DFT results

Crystal, Symmetry, Case, Theory, Result
PdBrCl, "Cc, #9", uniaxially strained by +2% along [100], rev-vdW-DF2, calculated min. direct gap 1.022 eV
ordered Cd0.5Hg0.5S, "P-4m2, #115", -2.25% equibiaxial strain in (001), Stillinger-Weber (force field), cell volume per atom 24 Å3/atom
ZrSnTe4, "P3m1, #156", +1.6% equibiaxial strain in (0001), revTPSS, N(E) within ~0.2 eV of EF 0.367 states/eV per atom
SnSi3O8, P3m1, -, LDA, lattice parameter along the a axis 5.411 angstrom; length of lattice vector c 9.104 angstrom; mass density 2.381 g/cm^3; mean NN distance 1.626 angstrom